| Formula | Symmetry | Case | Functional | Remark | Result |
|---|---|---|---|---|---|
| trigonal Sn₂ZnPt | P-3m1 | - | PET-OMAD-S (machine-learned potential) | - | lowest Γ-point phonon frequency excluding acoustic modes (imaginary reported as negative) 74.36 cm-1 |
| CuZn | R-3m | (11-20) surface, 7.9 Å film | PBE | - | work function Φ 4.07 eV |
| orthorhombic GaZnMg₁₄ | Amm2 | point defect Au_Mg (site 7 of 7), substituted fraction x = 1/28 | PBE | doubtful | substitutional energy -1.34 eV |
| Sn3GeO8 | R-3 | neutral Sn vacancy, 24-atom cell | r2SCAN | - | mean outward displacement of first-shell atoms from the defect site 0.116 Å; maximum atomic displacement in the host lattice 0.293 Å |